[rev-vdW-DF2] the reaction (CH3)3CNH2* → CH3C(CH2)(CH3)NH2* + H* on Ru(0001) precovered with 2.9 CH2CHCH2 per nm², 1.02 nm² cell (remark: this method missed its lab check on clean surfaces' barriers; any barrier to entering the layer is left out): energy of the transition state relative to the gas-phase reactant = -0.29 eV
[r2SCAN] amorphous InZnO_x (In/Zn = 5/1), O atom (neighbours Zn at 2.11 Å (which has 5 O), Zn at 2.16 Å (4 O), In at 2.17 Å (5 O), In at 2.18 Å (3 O); 2.62 Å from the defect) at an O vacancy (charge 0; the missing O was bonded to 2 In and 1 Zn; nearest metals In at 1.2 Å, In at 2.1 Å, Zn at 2.2 Å, Zn at 3.1 Å and In at 3.4 Å) (remark: not checked against measurements; a learned potential made the glass; with the core hole its sign may differ): initial-state O 1s binding-energy shift (relative to its element's mean in the defect-free film) = 0.09 eV, initial-state O 1s binding-energy shift (relative to the same atom without the defect) = 0.41 eV
[PBE0-D3(BJ)/SMD//B3LYP-D4] the aqueous cleavage of the Si-N bond of Si(OH)F2-NHSiH3 (a cluster model of silicon nitride) by H2F3⁻, 3 further explicit waters, etchant at 1 mol/L, associative path (remark: this method missed its lab check): Gibbs energy of the reactant complex relative to the separated reactants (25 °C) = 10.8 kJ/mol, Gibbs energy of the first transition state relative to the separated reactants (Si-F forms, 25 °C) = 31.5 kJ/mol, Gibbs energy of the first intermediate relative to the separated reactants (adduct, 25 °C) = 2.8 kJ/mol, Gibbs energy of the second transition state relative to the separated reactants (2 H transfers, 25 °C) = 8.7 kJ/mol, Gibbs energy of the second intermediate relative to the separated reactants (adduct, 25 °C) = -12.6 kJ/mol, Gibbs energy of the product complex relative to the separated reactants (25 °C) = -45.0 kJ/mol
[HSE06 on r2SCAN geometries] amorphous 5:1:3 indium-gallium-zinc oxide, O atom (bonded to 1 In, 1 Ga and 1 Zn; 1.68 Å from the defect) at interstitial H (charge +1; as a hydroxyl; nearest metals Zn at 2.4 Å, Ga at 2.4 Å, In at 2.4 Å, In at 2.5 Å and Zn at 2.6 Å) (remark: such values missed their lab check; a learned potential made the glass): quadrupole coupling C_Q of ¹⁷O = 3.37 MHz
[ωB97M-V/C-PCM//B3LYP-D4] the aqueous cleavage of the Si-O bond of SiF3-OTi(OH)3 (a cluster model of a silicate of Ti) by HF2⁻, 3 further explicit waters, etchant at 1 mol/L, an alternative to the lowest path found, associative path (remark: this method missed its lab check; the metal has fewer neighbors than in many solids, so may react far more easily than its film; the metal may hold too few waters; forms with a further bridge, which can be much lower, were left out): Gibbs energy barrier at 25 °C (largest rise from the reactants or any minimum reached first) = 65.5 kJ/mol
[PBEsol with a finer k-mesh on r2SCAN+rVV10 geometries] (001)-oriented m-HfO₂ (P21/c) between two platinum (110) electrodes shorted to each other, thickness 8 cation planes, lattice fixed to that of the polar phase, twofold (a) axis along the long axis of the polar phase, fcc Pt electrodes matched to the film, abrupt single-domain (remark: not checked against measurements; the electrode is strained by up to 6.2%; an electrode reconstructed; an electrode reconstructed in the reference capacitor): energy relative to the same capacitor with a polar film = -42 meV per formula unit
[DD-PBE0] amorphous tin zinc oxide (Sn:Zn = 1:2 in atomic ratio) with interstitial hydrogen, 154-atom model no. 1, E_F = E_CBM, chemical potential from ½H₂ (remark: a learned potential made the glass; the activation energy is too high, to judge by measurements on In-Ga-Zn oxides): lowest formation energy plus long-range migration barrier (charge +1) = 0.50 eV
[HSE06 on r2SCAN geometries] an extra Ir atom in amorphous La2Si2O7, Fermi level at mid-gap (remark: not checked against measurements; a learned potential made the glass): most stable charge state = 1 e